* Ag3NiMg4Sb4 [P-43m]: PBEsol bulk modulus 72 GPa
* IrPtNiAl3 [P4mm]: LDA (remark: doubtful: it includes the strain energy of another functional's geometry) enthalpy of formation -0.86 eV per atom